## Ag₂Al₆AsP₃Te₄ [Fmm2]
TPSS results
remark: doubtful: it includes the strain energy of another functional's geometry
mixing energy relative to AgAl₃As₂Te₂ and AgAl₃P₂Te₂ in the P-4m2 structure: 0.946 meV atom⁻¹

## RuBiSb(010) [P2₁/c], 10.2 Å thick film
r2SCAN results
E_surf: 1.04 J/m2

## Ag2TeI6 [R-3]
rVV10 results
harmonic average of the effective mass of holes over crystal directions: 0.896 mₑ
isotropic shear modulus μ (Hill approximation): 8.16 GPa
VRH Young's modulus: 21.73 GPa
elastic constant C11: 36.47 GPa
elastic constant C12: 17.48 GPa
elastic constant C13: 15.10 GPa

## HfTa₅Mo₆(001) [Immm], 6.8 Å thick film
HSE06 results
remark: doubtful: it includes the strain energy of another functional's geometry
E_surf: 3.02 J/m2

## Sr₃Hf₃HO₈ [I4/mcm], middle pair
MACE-MPA-0 (machine-learned potential) results
remark: doubtful: the cell's symmetry or starting geometry may have kept it from a lower structure
pair interaction energy (negative = attractive): 1.140 eV

## Ba₂AuCuAs₂(11-20) [P-6m2], 6.6 Å thick film
r2SCAN results
electron affinity χ: 3.26 eV

## InGaAlP₃ [Cmc2₁]
PBEsol+D3(BJ) results
theoretical minimum direct band gap: 1.401 eV

## Ti2As [I4/mmm], (001) surface, 7.0 Å film
BEEF-vdW results
E_surf: 1.58 J/m2

## ScCoH3 [Cmcm], (100) surface, 3.4 Å film
HSE06 results
ionization potential: 2.85 eV

## GeSiC(110) [I4₁md], 14.2 Å thick film
HSE06 results
remark: doubtful: it includes the strain energy of another functional's geometry
E_surf: 1.46 J/m2

## MnGeO3 [C2/c], Sb substituting for Ge, 1 in 8
PBEsol results
remark: not the ground state
M_tot per cell: 39 μB
maximum local spin moment: 4.213 μB

## InGa3P2As2 [Amm2], S substituting for As, 1 in 8
HSE06 results
theoretical widest gap in the density of states around EF: 1.127 eV
theoretical highest occupied to lowest unoccupied eigenvalue gap: 0.000 eV

## Mg₂PbSiP₄ [I-4]
LDA results
formation enthalpy: -0.27 eV/atom

## MgScZr2 [P4mm]
PET-MAD-S 1.6 (machine-learned potential) results
frequency of the lowest Γ-point optical mode (negative values denote imaginary frequencies): 106.8 cm-1

## LaLu₃Te₂SeS [Pm]
PBEsol results
formation enthalpy: -1.57 eV/atom

## Pb₄SnSSe₄(010) [C2/m], 4.3 Å thick film
r2SCAN results
mean nearest-neighbour distance: 2.768 Å
height difference between the highest and lowest nuclei in the film: 2.222 Å
shortest interatomic distance: 2.717 Å

## TiAl3-type Pd₃In, substitutional Pb impurity at the In site (Pb_In), 1 out of 8
SG4 results
remark: doubtful: it includes the strain energy of another functional's geometry
ΔE_sub: 0.71 eV

## BaCuAs(110) [I4₁md], 6.2 Å thick film
MACE-MPA-0 (machine-learned potential) results
E_surf: 0.54 J/m2

## YCu₄Ga₈ [C2/m], substitutional Pd impurity at the Cu site (Pd_Cu), 1 out of 8
r2SCAN results
a-axis length: 10.21 Å
b: 8.700 Å
cell parameter along the c axis: 5.242 Å
⟨dNN⟩ (dopant site, 10-fold coordination): 2.655 Å
relative change in volume per atom: 0.754 %

## Sc2HfNiCu2Al3 [Amm2], (010) surface, 17.9 Å film
r2SCAN+rVV10 results
density of electronic states g(E) within roughly 0.2 eV on either side of the Fermi level: 0.541 states/eV per atom

## Ni₃Pb₂S₂ [R-3m]
r2SCAN results
a-axis length: 5.635 Å
cell parameter along the c axis: 13.59 Å
experimental value: a = 5.576, c = 13.658 Å (shandite (β), 298 K)

## HfTiMnRh [P4mm]
r2SCAN+SOC results
density of electronic states g(E) within roughly 0.2 eV on either side of the Fermi level: 0.227 states/eV per atom

## YZr₃ [P6₃/mmc]
r2SCAN results
atomic volume: 25.4 Å³ per atom

## wurtzite ZnSe, substitutional Sn impurity at the Se site (Sn_Se), 1 out of 18
MACE-MPA-0 (machine-learned potential) results
ΔE_sub: 3.06 eV

## InMnI₃, (110) film, ≈8-Å-thick layer, indices in the ordered crystal's lattice basis
r2SCAN results
remark: not the ground state
maximum local spin moment: 4.402 μB

## LiScI₄ [C2/m]
HSE06+D3 results
average spacing between adjacent layers: 7.012 Å

## Sc₄FeZn₃(110) [P4/mmm], 9.1 Å thick film
HSE06 results
total magnetic moment per atom: 0.09 Bohr magnetons per atom

## YRu₂Ga₂C [P4/mmm], substitutional Fe impurity at the Ru site (Fe_Ru), 1 out of 8
r2SCAN+rVV10 results
ΔE_sub: 0.82 eV

## V₂CrS₆ [C2/m]
rVV10 results
formation enthalpy: -0.88 eV/atom

## Y₂CrMoCSi₂(010) [Cm], 9.3 Å thick film
vdW-DF2 results
remark: doubtful: it includes the strain energy of another functional's geometry
E_surf: 1.89 J/m2

## Sc₃RuPt₂, (10-10) film, ~12 Å thick ({211} of the parent cubic lattice)
rVV10 results
vacuum work function: 3.82 eV

## Y₃Sc₄N₇ [Imm2], substitutional Si impurity at the N site (Si_N) (site 3 of 7), 1 out of 14
r2SCAN results
ΔE_sub: 6.10 eV